Computed values

PBEsol run on Cu4In3ScO8 in No. 10 finished: density = 5.959 g/cm³, mean distance to the nearest neighbour = 1.907 Å, lattice constant a = 5.702 Å, lattice constant b = 3.283 Å, lattice constant c = 11.49 Å, β of the conventional cell = 90.15 °
r2SCAN run on Ca3LaTaAl3O12 in No. 38 (remark: doubtful: it includes the strain energy of another functional's geometry) finished: energy of formation = -3.30 eV/atom